| Compound | Case | Functional | Remark | ΔH(298 K) relative to separated reactants [kJ mol⁻¹] |
|---|---|---|---|---|
| reactant complex of the gas-phase insertion MoCp2Cl2 + SiCl2 → Mo(SiCl3)Cp2Cl | singlet state | r2SCAN-D4//ωB97X-D3(BJ) | not checked against measurements | -86.3 |
| the product complex of the gas-phase protolysis Nb(N(CH3)2)5 + CH3OH → Nb(N(CH3)2)4(CH3O) + HN(CH3)2 | singlet | PBE0-D3(BJ)//ωB97X-D3(BJ) | not checked against measurements | -93.9 |
| intermediate of the gas-phase ligand exchange MoCp2Cl2 + AlH3 → MoHCpCl2 + AlH2Cp | singlet state, after bond formation but before bond cleavage | PBE0-D3(BJ)//ωB97X-D3(BJ) | not checked against measurements | -13.9 |
| intermediate of the gas-phase ligand exchange Hf(N(CH3)2)4 + SiH2Cl2 → Hf(N(CH3)2)3Cl + SiH2ClN(CH3)2 | singlet state, after bond formation but before bond cleavage | PW6B95-D3(BJ)//ωB97X-D3(BJ) | not checked against measurements | -59.9 |
| initial complex formed between MoI4 and CH3OH in the gas phase before the oxidative-addition step that yields MoH(CH3O)I4 | multiplicity = 3 | r2SCAN-D4//ωB97X-D3(BJ) | not checked against measurements | -49.4 |
| product complex for the gas-phase ligand-exchange reaction MoH(O)2F + SiH4 → MoH2(O)2 + SiH3F | singlet state | ωB97M-V//ωB97X-D3(BJ) | not checked against measurements | -3.8 |
| the reactant complex of the gas-phase protolysis ScClF2 + HF → ScF3 + HCl | singlet | ωB97M-V//ωB97X-D3(BJ) | not checked against measurements | -77.9 |
| the reactant complex of the gas-phase protolysis ReCl5 + N2H4 → Re(NH2NH)Cl4 + HCl | triplet | PW6B95-D3(BJ)//ωB97X-D3(BJ) (ωB97X-V for some structures) | not checked against measurements; strong spin-orbit coupling is left out | -123.4 |
| reactant complex of the gas-phase abstraction Ru(CH2CHCHCH2)(PhEt) + Br → Ru(cyclo[C(CH2CH2)CHCHCHCHCH])(CH2CHCHCH2) + HBr | doublet; PhEt: ethylbenzene | r2SCAN-D4//ωB97X-D3(BJ) | not checked against measurements | -134.8 |
| reactant complex of the gas-phase abstraction CuCl + GeH3 → Cu + GeH3Cl | doublet state | PW6B95-D3(BJ)//ωB97X-D3(BJ) | not checked against measurements | -124.4 |
| the reactant complex of the gas-phase ligand exchange MoOF4 + Al(C2H5)3 → MoO(C2H5)F3 + Al(C2H5)2F | singlet | ωB97M-V//ωB97X-D3(BJ) | not checked against measurements | -39.1 |
| intermediate in the homogeneous gas-phase conversion of RuCl2(CO)3 and N2H4 into Ru(NH2NH)Cl(CO)3 and HCl via protolysis | multiplicity = 1, with the newly formed Ru-N bond, the pre-existing H-N bond and no other reacting bond | PW6B95-D3(BJ)//ωB97X-D3(BJ) | not checked against measurements | -103.4 |
| product complex for the gas-phase ligand-exchange reaction InCl3 + BBr3 → InBrCl2 + BBr2Cl | singlet state | r2SCAN-D4//ωB97X-D3(BJ) | not checked against measurements | -60.6 |
| the reactant complex of the gas-phase silylation ScCp2Cl + Si2H6 → Sc(SiH3)Cp2 + SiH3Cl | singlet | ωB97M-V//ωB97X-D3(BJ) | not checked against measurements | -31.9 |
| reactant complex (RC) of the protolysis Sc(CH3O)Br2(g) + CH3OH(g) → Sc(CH3O)2Br(g) + HBr(g) | singlet state | PW6B95-D3(BJ)//ωB97X-D3(BJ) | not checked against measurements | -119.5 |
| the reactant complex of the gas-phase ligand exchange AlH(C2H5)2 + AlH3 → AlH2(C2H5) + AlH2(C2H5) | singlet | r2SCAN-D4//ωB97X-D3(BJ) | not checked against measurements | -158.9 |